At the r2SCAN+rVV10 level, rock-salt BaTe in Fm-3m shows a formation energy of -2.11 eV/atom. When it is measured, the formation enthalpy is -266 kJ/mol (NaCl type (B1), 298 K). At the r²SCAN level, a Sc dopant on a Si site (ScSi) in AlBC38N2Si38 in Pm shows a room-temperature width of the acceptor's emission band of 0.49 eV and a defect's Huang-Rhys factor of 5.3.